Computed values

Compound; Space group; Theory; Result
monoclinic NaVP₂Se₆; C2, no. 5; r2SCAN+rVV10; "hole effective mass along a direction 10° from [101̄] 1.9 m₀; hole effective mass along a direction 4° from [101] 2.6 m₀; b-axis hole effective mass 5.0 m₀"
YCu3S3; P-31m; r2SCAN; "in-plane (ab) hole effective mass 0.52 m₀; mh* (∥ c) 1.4 m₀"
triclinic TlTiSn₂Cl₈; P1̄, no. 2; r2SCAN+U+rVV10; "hole effective mass along a direction 17° from [11̄0] 2.7 m₀; hole effective mass along a direction 17° from [110] 7.0 m₀; hole mass 15° off the ab-plane normal 15 m₀"
monoclinic KAgZrSeS₂; P2₁/m, no. 11; r2SCAN; "b-axis hole effective mass 0.35 m₀; hole effective mass along a direction 2° from [101] 1.2 m₀; hole effective mass along a direction 7° from [101̄] 13 m₀"
rhombohedral KYSeS; R3m, no. 160; r2SCAN+rVV10; "in-plane (ab) hole effective mass 0.59 m₀; mh* (∥ c) 3.7 m₀"
orthorhombic Cs₂Mn₃S₄; Ibam, no. 72; r2SCAN+rVV10; "m*h,a 1.9 m₀; b-axis hole effective mass 11 m₀"
monoclinic Na₂NiAlO₄; P2/m, no. 10; r2SCAN+U; "m*h,a 0.95 m₀; b-axis hole effective mass 3.5 m₀; effective hole mass along the ab-plane normal 24 m₀"
tetragonal Cs₂AgBr₇; I4/mmm, no. 139; r2SCAN+rVV10; "in-plane (ab) hole effective mass 0.080 m₀; mh* (∥ c) 0.59 m₀"
orthorhombic Y₂O₂Te; Fddd, no. 70; r2SCAN; "b-axis hole effective mass 0.37 m₀; mh* (∥ c) 1.2 m₀; m*h,a 1.6 m₀"
C22H10F6; P21/c; r2SCAN+rVV10; "b-axis hole effective mass 1.6 m₀; hole effective mass mh* at 2° from [001] 2.7 m₀; hole effective mass at 2° from the normal to the bc plane 35 m₀"
triclinic CaFeV(P₂O₇)₂; P1, no. 1; r2SCAN+U; "hole effective mass at 3° from the a axis 7.0 m₀; hole effective mass along a direction 18° from [11̄1] 46 m₀"
Na3ScAs2Se6; C2/m; r2SCAN; "m*h,a 0.30 m₀; b-axis hole effective mass 0.54 m₀; effective hole mass along the ab-plane normal 2.2 m₀"
CsCaVS4; P21/m; r2SCAN+rVV10; "b-axis hole effective mass 0.53 m₀; hole effective mass at 2° from the a axis 2.3 m₀; hole mass 2° off the ab-plane normal 24 m₀"
La(SO4)Br; C2/m; r2SCAN; mh* (∥ c) 0.39 m₀
orthorhombic Mn₂GeO₄; Pbam, no. 55; r2SCAN+U; "mh* (∥ c) 1.4 m₀; m*h,a 1.7 m₀"
rhombohedral Cs₂K₂HgBi₂; R3̄m, no. 166; r2SCAN+rVV10; "in-plane (ab) hole effective mass 1.5 m₀; mh* (∥ c) 1.7 m₀"